Computed values

wurtzite AlN, Zn_Al–Be_Al center, charge +1, spin 3/2, about Cs symmetry, nucleus: N with 3 Al at 1.89 Å, with the most spin by HSE06 (remark: a lower, rearranged state exists; a state with opposed spins is lower; the ground state is unsure) => principal ¹⁴N hyperfine value (smallest in size) -4.21 MHz, principal ¹⁴N hyperfine value (middle in size) -4.48 MHz, principal ¹⁴N hyperfine value (largest in size) 31.2 MHz, core-polarization part of the isotropic ¹⁴N hyperfine coupling -11.8 MHz
wurtzite GaN (P63mc), Be on Ga's site next to In on Ga's site, charge 0, spin 1/2, about C1 symmetry, nucleus: N with 3 Ga at 1.94 Å, with the most spin by HSE06 => principal ¹⁴N hyperfine value (smallest in size) -5.94 MHz, principal ¹⁴N hyperfine value (middle in size) -5.95 MHz, principal ¹⁴N hyperfine value (largest in size) 104 MHz, core-polarization part of the isotropic ¹⁴N hyperfine coupling -37.3 MHz
BN (F-43m), Va_N–O_N center, charge +1, spin 1/2, about Cs symmetry, nucleus: N with 4 B at 1.54 to 1.56 Å, 2.54 Å from the atom with the most spin, mean of 2 alike by HSE06 (remark: this charge is never the stable one) => principal ¹⁴N hyperfine value (smallest in size) 10.7 MHz, principal ¹⁴N hyperfine value (middle in size) 10.8 MHz, principal ¹⁴N hyperfine value (largest in size) 16.7 MHz, core-polarization part of the isotropic ¹⁴N hyperfine coupling -1.41 MHz
α-Al2O3, Cu_i–N_O center, charge -1, spin 1/2, about C1 symmetry, nucleus: N with 4 Al at 1.86 to 2.01 Å and 1 Cu at 1.93 Å, part of the defect, 3.79 Å from the atom with the most spin by HSE06 (remark: this charge is never the stable one) => principal ¹⁴N hyperfine value (smallest in size) 3.76 MHz, principal ¹⁴N hyperfine value (middle in size) 3.87 MHz, principal ¹⁴N hyperfine value (largest in size) 5.67 MHz, core-polarization part of the isotropic ¹⁴N hyperfine coupling -0.21 MHz
ZrHfO4 (Pc), Y_Zr–N_O center, polar orthorhombic phase, Hf and Zr in alternate (001) planes, charge +3, spin 1/2, on the O site with 1 Hf and 2 Zr at a mean 2.11 Å, about C1 symmetry, nucleus: N with 2 O at 1.33 to 1.35 Å, 2 Hf at 2.25 to 2.72 Å and 1 Y at 2.35 Å, part of the defect and with the most spin by HSE06 => principal ¹⁴N hyperfine value (smallest in size) -2.81 MHz, principal ¹⁴N hyperfine value (middle in size) -4.39 MHz, principal ¹⁴N hyperfine value (largest in size) 99.2 MHz, core-polarization part of the isotropic ¹⁴N hyperfine coupling -33.6 MHz
beta-Si3N4 (P63/m), P_Si–Mg_Si center, charge 0, spin 1/2, about C1 symmetry, nucleus: N with 1 P at 1.69 Å and 2 Si at 1.78 Å, 2.9 Å from the atom with the most spin by HSE06 => principal ¹⁴N hyperfine value (smallest in size) 0.52 MHz, principal ¹⁴N hyperfine value (middle in size) 0.53 MHz, principal ¹⁴N hyperfine value (largest in size) 8.13 MHz, core-polarization part of the isotropic ¹⁴N hyperfine coupling -2.36 MHz
rutile SnO2 (P42/mnm), N_O–Al_Sn center, charge -1, spin 1/2, about C2v symmetry, nucleus: N with 1 Al at 2.03 Å and 2 Sn at 2.11 Å, part of the defect and with the most spin by HSE06 => principal ¹⁴N hyperfine value (smallest in size) -12.0 MHz, principal ¹⁴N hyperfine value (middle in size) -13.4 MHz, principal ¹⁴N hyperfine value (largest in size) 111 MHz, core-polarization part of the isotropic ¹⁴N hyperfine coupling -42.7 MHz
ZrSiO4 (I41/amd), N on O's site next to Y on Zr's site, charge 0, spin 1, about Cs symmetry, nucleus: N with 1 Si at 1.78 Å, 1 Zr at 2.26 Å and 1 Y at 2.69 Å, part of the defect and with the most spin by HSE06 => principal ¹⁴N hyperfine value (smallest in size) -22.6 MHz, principal ¹⁴N hyperfine value (middle in size) 38.9 MHz, principal ¹⁴N hyperfine value (largest in size) 41.4 MHz, core-polarization part of the isotropic ¹⁴N hyperfine coupling -41.4 MHz